First-principles data

When SiC (P-6m2, #187) (+2% [1-100] uniaxial strain, lateral dimensions fixed) is calculated with r2SCAN+rVV10, the mean nearest-neighbour distance is 1.792 angstrom, the shortest C–neighbor distance in the first coordination shell is 1.792 angstrom and the distance from C to its farthest first-shell neighbor is 1.803 angstrom.